Task: estimate the HSE result for LiCd2GaS4 (I-42m) (remark: doubtful: two programs disagree under PBEsol).
Answer: min. S–1NN distance 2.291 Å

Q: What does r²SCAN give for Ga₂AlNAs₂ (Cm) (remark: without LO-TO splitting)?
A: The highest phonon wavenumber at q = 0 (without LO–TO splitting) is 675 cm⁻¹.

Task: estimate the r²SCAN result for KNaHgF₆ (P312).
Answer: volume per atom 17.9 A^3/atom

Task: estimate the PBEsol+SOC result for Yb₃LuCo₈ (P-4m2) (remark: 4f moments left out).
Answer: net spin moment 0.76 Bohr magnetons per atom

Task: estimate the LDA result for NaAsSe₂ (R-3m).
Answer: CBM effective mass 0.14 m0

Q: What does HSE give for CaPdO₃ (P6₃22)?
A: The unit cell dimension a is 5.448 Å, the lattice parameter c is 5.278 Å, the D_calc is 4.761 g/cm³ and the average nearest-neighbor distance ⟨dNN⟩ is 2.075 Å.

Task: estimate the GGA-PBEsol result for Y₂CuZnP₂O₂ (P-4m2).
Answer: lowest optical phonon frequency at Γ (imaginary shown as negative) 65.84 cm⁻¹

Task: estimate the HSE result for NaLiHgSiSe₄ (I-4).
Answer: volume per atom 26.2 A^3/atom